{"compound": "Al3 Ga2 In2 P7", "space_group": "I-4m2, tetragonal", "method": "r2SCAN", "theoretical energy band gap [eV]": 1.88}
{"compound": "stannous oxide (SnO)", "system": "atomically thin sheet", "method": "PW91", "theoretical energy band gap [eV]": 3.07}
{"compound": "CsCl-type CsAu", "space_group": "Pm-3m", "method": "PBE", "theoretical energy band gap [eV]": 1.04, "experiment": "optical gap = 2.6 eV (CsCl type, 298 K)"}
{"compound": "Ge1 O2 Pb1", "space_group": "Cm, monoclinic", "system": "at 8 GPa", "method": "GLLB-SC", "theoretical energy band gap [eV]": 2.03}